First-principles data

Mg5SbI4 in I4/m by r2SCAN+rVV10 => density 4.18 g/cm³, energy above competing phases 380 meV/atom, cohesive energy 2.25 eV/atom, states at Fermi level 0.40 per eV per atom
Hf4 Ni1 P1 in P4/mcc by r²SCAN => density 12.50 g/cm³, energy above competing phases 64 meV/atom, cohesive energy 6.26 eV/atom, states at Fermi level 0.74 per eV per atom